compound, symmetry, system, theory, result
Hf2Zr3O10, R-3m, -, MACE-MPA-0 (machine-learned potential), formation energy -3.54 eV atom⁻¹
La4PbSb2, "I-42d, tetragonal", "biaxial ε_∥ = +1.6%, (001) plane", GGA-PBE, lattice strain Δd/d_0 of the (001) planes -1.014 %
Hg2SSe, P-4m2, -, HSEsol, calculated electronic band gap 0.00 eV
TaVS5, "I4mm, tetragonal", -, GGA-PBEsol, V/N 31.0 A^3/atom